Formula & Symmetry & Method & Result \\
\hline
PbSn4Se5 & R-3m & MACE-MPA-0 (machine-learned potential) & polycrystalline shear modulus in the Voigt-Reuss-Hill approximation 20.13 GPa; Young's modulus (Voigt–Reuss–Hill average) 52.79 GPa; single-crystal elastic constant C11 72.91 GPa; single-crystal elastic constant C12 28.00 GPa; single-crystal elastic constant C13 39.38 GPa; single-crystal elastic constant C33 60.26 GPa \\
Ga3Al2AsSb4 & R3m & PET-OMAD-S (machine-learned potential) & polycrystalline shear modulus in the Voigt-Reuss-Hill approximation 28.39 GPa; Young's modulus (Voigt–Reuss–Hill average) 71.98 GPa; single-crystal elastic constant C11 93.60 GPa; single-crystal elastic constant C12 31.98 GPa; single-crystal elastic constant C13 27.42 GPa; single-crystal elastic constant C33 104.1 GPa \\
Ga₄PN₃ & Cm & r²SCAN & polycrystalline shear modulus in the Voigt-Reuss-Hill approximation 85.13 GPa; Young's modulus (Voigt–Reuss–Hill average) 214.3 GPa; frequency of the highest optical mode at Γ in the computed cell 603.3 cm-1; formation energy referenced to the P63mc phases of GaN and GaP 228.9 meV per atom; Voigt-Reuss-Hill Poisson ratio ν_VRH 0.259; empirical Vickers hardness estimate 12.86 GPa \\
AgNi₂Cu₃ & P6/mmm & EAM (force field) & polycrystalline shear modulus in the Voigt-Reuss-Hill approximation 45.10 GPa; Young's modulus (Voigt–Reuss–Hill average) 121.7 GPa; single-crystal elastic constant C11 202.4 GPa; single-crystal elastic constant C12 104.6 GPa; single-crystal elastic constant C13 94.21 GPa; single-crystal elastic constant C33 216.9 GPa \\
ordered Zn₂Ta₀.₅Nb₀.₅N₃ & C2 & PET-OMat-S (machine-learned potential) & polycrystalline shear modulus in the Voigt-Reuss-Hill approximation 51.24 GPa; Young's modulus (Voigt–Reuss–Hill average) 137.7 GPa; Voigt-Reuss-Hill Poisson ratio ν_VRH 0.343; longitudinal acoustic velocity (polycrystalline average) 5.662 km s⁻¹; isotropic aggregate VS 2.767 km s⁻¹; Debye temperature ΘD from the average sound velocity 395.5 K \\
tetragonal barium molybdate & - & r²SCAN & polycrystalline shear modulus in the Voigt-Reuss-Hill approximation 25.90 GPa; Young's modulus (Voigt–Reuss–Hill average) 68.44 GPa; single-crystal elastic constant C11 98.05 GPa; single-crystal elastic constant C12 57.02 GPa; single-crystal elastic constant C13 45.39 GPa; single-crystal elastic constant C33 86.79 GPa \\
MoPt2Ni & P4/mmm & MACE-MPA-0 (machine-learned potential) & polycrystalline shear modulus in the Voigt-Reuss-Hill approximation 96.95 GPa; Young's modulus (Voigt–Reuss–Hill average) 257.4 GPa; single-crystal elastic constant C11 340.4 GPa; single-crystal elastic constant C12 206.7 GPa; single-crystal elastic constant C13 194.4 GPa; single-crystal elastic constant C33 370.9 GPa \\
W2CGe & R3m & SevenNet-0 (machine-learned potential) & polycrystalline shear modulus in the Voigt-Reuss-Hill approximation 34.54 GPa; Young's modulus (Voigt–Reuss–Hill average) 96.67 GPa; single-crystal elastic constant C11 194.6 GPa; single-crystal elastic constant C12 106.0 GPa; single-crystal elastic constant C13 161.8 GPa; single-crystal elastic constant C33 284.0 GPa \\